In experiments on Fe (Im-3m), the ordered moment is 2.175 μB (α, for Fe, 300 K, spin moment).
Task: estimate the LDA result for bcc Fe (Im-3m).
Answer: Fermi-level density of states 1.024 states/eV per atom, average Fermi velocity 4.268 10⁵ m/s, spin polarization near the Fermi level 32.78 % and highest spin magnetic moment among all atomic sites 1.918 μ_B